Calculated properties

According to PBE+D3(BJ), the neutral zirconium vacancy (V_{Zr}) in beta-zirconium chloronitride (24-atom cell) (remark: doubtful: the moment doesn't fit the electron count, so bands are partly filled on this k-mesh) has a net spin magnetic moment per cell of 2.653 μB and a maximum spin magnetic moment on a single atom of 0.371 μB.

According to GGA-PBE, ruthenium on the indium site (Ru_{In}) (site 3 of 4) in Al1 In2 P2 Sb1 [P3m1] (1 in 12) (remark: doubtful: the moment doesn't fit the electron count, so bands are partly filled on this k-mesh) has a net spin magnetic moment per cell of 0.627 μB and a maximum spin magnetic moment on a single atom of 0.281 μB.

According to rSCAN, the neutral sodium vacancy (V_{Na}) in C1 N1 Na1 O1 [R3m] (32-atom cell) has a net spin magnetic moment per cell of 1 μB and a maximum spin magnetic moment on a single atom of 0.102 μB.

According to BLYP, bismuth on the tin site (Bi_{Sn}) in a sheet of stannic selenide (SnSe₂) (25% Bi) (remark: doubtful) has a net spin magnetic moment per cell of 0.095 μB and a maximum spin magnetic moment on a single atom of 0.011 μB.

At the GGA-PBE level, a neutral niobium self-interstitial (Nbᵢ) in ordered YTa₀.₅Nb₀.₅O₄ [C2] (24-atom cell) shows a net spin magnetic moment per cell of 1 μB and a maximum spin magnetic moment on a single atom of 0.509 μB.

At the LDA level, nitrogen on the oxygen site (N_{O}) (1-fold site) in orthorhombic vanadia [Pmmn] (10% N) shows a net spin magnetic moment per cell of 1 μB and a maximum spin magnetic moment on a single atom of 0.819 μB.

At the GGA-PBE level, a neutral Ru-on-Se antisite in RuSeTe [Pmn21] (24-atom cell) shows a net spin magnetic moment per cell of 2 μB and a maximum spin magnetic moment on a single atom of 1.080 μB.

According to WC, nitrogen on the carbon site (N_{C}) (site 6 of 6) in C6 Si5 Ti1 [P3m1] (16.7% N) (remark: doubtful) has a net spin magnetic moment per cell of 0.380 μB and a maximum spin magnetic moment on a single atom of 0.162 μB.

At the r²SCAN level, the neutral indium vacancy (V_{In}) in In2 N1 P1 [P4̄m2] (32-atom cell) shows a net spin magnetic moment per cell of 0.905 μB and a maximum spin magnetic moment on a single atom of 0.241 μB.

At the GGA-PBE level, Sn substituting for Al in calcite-type AlBO3 [R-3c] (1 in 8) shows a net spin magnetic moment per cell of 0.997 μB.

At the PBE+D3(BJ) level, the neutral hafnium vacancy (V_{Hf}) (site 1 of 2) in ordered Hf₀.₇₅Zr₀.₂₅Se₂ [P3̄m1] (36-atom cell) (remark: doubtful: the moment doesn't fit the electron count, so bands are partly filled on this k-mesh) shows a net spin magnetic moment per cell of 1.75 μB and a maximum spin magnetic moment on a single atom of 0.177 μB.

At the GGA-PBE level, the neutral silicon vacancy (V_{Si}) in ordered MgGe₀.₅Si₀.₅N₂ [I4̄] (40-atom cell) shows a net spin magnetic moment per cell of 4 μB and a maximum spin magnetic moment on a single atom of 0.729 μB.

At the GGA-PBEsol level, silicon on the nitrogen site (Si_{N}) in H2 Li1 N1 [Fddd] (12.5% Si) shows a net spin magnetic moment per cell of 1 μB and a maximum spin magnetic moment on a single atom of 0.234 μB.

At the LDA level, barium on the yttrium site (Ba_{Y}) (site 2 of 2) in ordered YSc₁.₅Al₀.₅N₃ [P3m1] (25% Ba) (remark: doubtful) shows a net spin magnetic moment per cell of 0.251 μB and a maximum spin magnetic moment on a single atom of 0.116 μB.

At the PBE+D3(BJ) level, cadmium on the aluminum site (Cd_{Al}) (site 2 of 3) in ordered Ga₀.₆₂₅Al₀.₃₇₅Se [P3m1] (8.33% Cd) (remark: doubtful: the moment doesn't fit the electron count, so bands are partly filled on this k-mesh) shows a net spin magnetic moment per cell of 0.556 μB and a maximum spin magnetic moment on a single atom of 0.030 μB.

According to r²SCAN+rVV10, Zr substituting for Nb (site 2 of 2) in LaYNb2O8 [C2] (25% Zr) has a net spin magnetic moment per cell of 1 μB and a maximum spin magnetic moment on a single atom of 0.237 μB.